Within r²SCAN, NbPdSi (Pnma, orthorhombic) (+2% [100] uniaxial strain) is found to have a DOS near EF (about ±0.4 eV) of 0.518 states/eV per atom, an E_strained − E_unstrained of 3.486 meV per atom and a uniaxial stress (tension positive) of 3.688 GPa.
Co6HfTaTiSi6 (Fmm2, orthorhombic) was studied in r²SCAN, where its DOS near EF (about ±0.4 eV) equals 0.484 states/eV per atom.
BaCa2Zn11 (Immm, orthorhombic) (shear strain of +3.38% between the [001] and [100] directions) was studied in HSE06, where its DOS near EF (about ±0.4 eV) equals 0.304 states/eV per atom, its E_strained − E_unstrained equals 1.533 meV per atom and its shear stress equals 0.734 GPa.
Mo2Ta2S3Te5 (P3m1, trigonal) was studied in HSE06, where its DOS near EF (about ±0.4 eV) equals 0.233 states/eV per atom, its spin polarization P close to the Fermi level equals -7.99 % and its highest spin moment of any atom equals 0.430 Bohr magnetons.
Rh3CuZn4 (Cmcm) was studied in r²SCAN, where its DOS near EF (about ±0.4 eV) equals 0.308 states/eV per atom.
Ni3Sn2Sb (Cmcm, orthorhombic) was studied in HSE06, where its DOS near EF (about ±0.4 eV) equals 0.335 states/eV per atom.
Ir3RuSe8 (R-3, rhombohedral) was studied in MS0, where its DOS near EF (about ±0.4 eV) equals 0.637 states/eV per atom.
Within HSE12, Cd2Ga2Sn3 (C2/c, monoclinic) (75% unlike-species pairs, P-1 ordering) is found to have a DOS near EF (about ±0.4 eV) of 0.369 states/eV per atom.
Within rev-vdW-DF2, 4Hb-TaS2 ((0001) plane strained biaxially by +1%) is found to have a DOS near EF (about ±0.4 eV) of 0.538 states/eV per atom, an E_strained − E_unstrained of 2.757 meV per atom and an avg. in-plane stress (+ = tension) of 2.332 GPa.
W3VS8 (P-6m2, hexagonal) was studied in BEEF-vdW, where its DOS near EF (about ±0.4 eV) equals 0.140 states/eV per atom, its spin polarization P close to the Fermi level equals -36.24 % and its highest spin moment of any atom equals 0.902 Bohr magnetons.
Within r²SCAN, K2LiYb3S6 (C2/m, monoclinic) (remark: doubtful: a missing or small moment may come from starting with too little spin, or none) is found to have a DOS near EF (about ±0.4 eV) of 2.669 states/eV per atom.
HfZr6In (Amm2, orthorhombic) (+0.8% [001] uniaxial strain) was studied in r²SCAN, where its DOS near EF (about ±0.4 eV) equals 1.161 states/eV per atom, its E_strained − E_unstrained equals 0.545 meV per atom and its uniaxial stress (tension positive) equals 0.841 GPa.
Within PBEsol, Cu4Si2SeSTe4 (Cm, monoclinic) is found to have a DOS near EF (about ±0.4 eV) of 0.275 states/eV per atom.
La2CuP2O (C2/m, monoclinic) ((001) plane strained biaxially by -0.5%) was studied in PBEsol, where its DOS near EF (about ±0.4 eV) equals 0.132 states/eV per atom, its E_strained − E_unstrained equals 0.721 meV per atom and its avg. in-plane stress (+ = tension) equals -1.067 GPa.
Within r²SCAN+SOC, Sn3Cu2AgS8 (R-3m, rhombohedral) is found to have a DOS near EF (about ±0.4 eV) of 0.329 states/eV per atom.
Within LDA, Co4CuSe8 (F-43m, cubic) ((111) plane strained biaxially by -1%) is found to have a DOS near EF (about ±0.4 eV) of 0.624 states/eV per atom.